Tb2C2Te (C2/c) / HSE06 / density 7.72 g/cm³ / energy above competing phases -30 meV/atom
TlSmTe2 (R-3m) / r²SCANh / density 7.03 g/cm³ / energy above competing phases -67 meV/atom; vs experiment: density = 7.08 g/cm³ (α-NaFeO2 type, X-ray density)
NiVO4 (C2/m) / r²SCAN+U / density 4.32 g/cm³ / energy above competing phases 125 meV/atom / states at Fermi level 0.17 per eV per atom
FeTi2O2(PO4)2 (P2_1/c) / r²SCAN+U / density 3.54 g/cm³ / energy above competing phases -7 meV/atom
Zr2CN (R-3m) / r²SCAN / density 6.87 g/cm³ / energy above competing phases 32 meV/atom / cohesive energy 7.44 eV/atom / states at Fermi level 0.25 per eV per atom
inverse perovskite La3SnN / r²SCAN+rVV10 / density 6.91 g/cm³ / energy above competing phases -44 meV/atom / cohesive energy 5.36 eV/atom / states at Fermi level 0.62 per eV per atom
LiGe3SbTe5 (R3m) / r²SCAN+rVV10 / density 5.98 g/cm³ / energy above competing phases 33 meV/atom / cohesive energy 3.13 eV/atom
VCo (Pm-3m) / r²SCAN / density 7.57 g/cm³ / energy above competing phases -48 meV/atom / cohesive energy 4.85 eV/atom / states at Fermi level 0.42 per eV per atom
ordered Hf0.5Ti0.5N (P6_3/mmc) / r²SCAN / density 9.89 g/cm³ / energy above competing phases 53 meV/atom / cohesive energy 7.06 eV/atom / states at Fermi level 0.04 per eV per atom
Zn3BeO4 (I-42m) / r²SCAN / density 5.40 g/cm³ / energy above competing phases 39 meV/atom / cohesive energy 4.35 eV/atom
Bi2OS2 (P4/nmm) / vdW-DF-cx / density 7.67 g/cm³ / energy above competing phases -1 meV/atom
Ca3HgO4 (Pmmn) / r²SCAN / density 4.86 g/cm³ / energy above competing phases 149 meV/atom / cohesive energy 4.68 eV/atom
Zr6CoAs2 (P-62m) / r²SCAN / density 7.21 g/cm³ / energy above competing phases 11 meV/atom / cohesive energy 5.74 eV/atom / states at Fermi level 0.78 per eV per atom
Co2Pt3 (I4/mmm) / r²SCAN / density 16.98 g/cm³ / energy above competing phases 3 meV/atom / cohesive energy 5.44 eV/atom / states at Fermi level 0.68 per eV per atom
Ni2Ga (P6_3/mmc) / r²SCAN / density 9.05 g/cm³ / energy above competing phases 32 meV/atom / cohesive energy 4.35 eV/atom / states at Fermi level 0.39 per eV per atom
AgCuCdSiTe4 (I-4) / r²SCAN / density 5.75 g/cm³ / energy above competing phases 4 meV/atom / cohesive energy 2.93 eV/atom
La4ThBi5 (I4/m) / r²SCAN+rVV10 / density 8.53 g/cm³ / energy above competing phases 0 meV/atom / cohesive energy 4.81 eV/atom / states at Fermi level 0.28 per eV per atom
Ti5Ga2C3 (R-3m) / r²SCAN / density 5.32 g/cm³ / energy above competing phases 0 meV/atom / cohesive energy 6.09 eV/atom / states at Fermi level 0.29 per eV per atom
ScMgNi2Ge2 (P2_1/m), spin polarisation off / r²SCAN / density 6.07 g/cm³ / cohesive energy 4.40 eV/atom / states at Fermi level 0.495 per eV per atom
Sb5S8 (F-43m) / r²SCAN+rVV10 / density 3.98 g/cm³ / energy above competing phases 125 meV/atom / cohesive energy 3.15 eV/atom / states at Fermi level 0.40 per eV per atom
SmInS3 (Pnma) / r²SCAN / density 5.68 g/cm³ / energy above competing phases 74 meV/atom; vs experiment: SmInS3 (orthorhombic, Pbam): density = 5.08 g/cm³ (directly measured density)
potassium nickel(IV) periodate (KNiIO6) (P312) / r²SCAN+U / density 4.12 g/cm³ / energy above competing phases 13 meV/atom
LiGdSn2 (P4/mmm) / r²SCAN / density 6.96 g/cm³ / energy above competing phases 6 meV/atom / cohesive energy 3.60 eV/atom / states at Fermi level 0.39 per eV per atom
WO(PO4) (Pna2_1) / r²SCAN+U / density 4.99 g/cm³ / energy above competing phases 6 meV/atom
potassium dititanate (K2Ti2O5) (C2/m) / r²SCAN / density 3.01 g/cm³ / energy above competing phases 0 meV/atom / cohesive energy 5.72 eV/atom
BaRh (P6_3/mmc) / rev-vdW-DF2 / density 5.86 g/cm³ / energy above competing phases 19 meV/atom / states at Fermi level 1.51 per eV per atom
FeZn (P4/mmm) / r²SCAN / density 8.04 g/cm³ / energy above competing phases 9 meV/atom / cohesive energy 3.07 eV/atom / states at Fermi level 0.40 per eV per atom
CsAsCl4 (P2_1/c) / r²SCAN / density 2.92 g/cm³ / energy above competing phases 59 meV/atom / cohesive energy 2.76 eV/atom
HfZr4C4 (P-1) / r²SCAN / density 7.56 g/cm³ / energy above competing phases 3 meV/atom / cohesive energy 7.59 eV/atom / states at Fermi level 0.25 per eV per atom
HgTe (F-43m) / r²SCAN / density 7.68 g/cm³ / energy above competing phases -194 meV/atom / cohesive energy 1.57 eV/atom / states at Fermi level 0.01 per eV per atom; vs experiment: density = 8.17 g/cm³, cohesive energy = 295 kJ/mol (heats of formation)
L12 Ni3Pt / r²SCAN / density 12.96 g/cm³ / energy above competing phases -10 meV/atom / cohesive energy 5.00 eV/atom / states at Fermi level 1.29 per eV per atom
Cu8GeS6 (Pmn2_1) / r²SCAN / density 5.40 g/cm³ / energy above competing phases 71 meV/atom / cohesive energy 3.76 eV/atom; vs experiment: density = 5.28 g/cm³ (theoretical density from X-ray cell)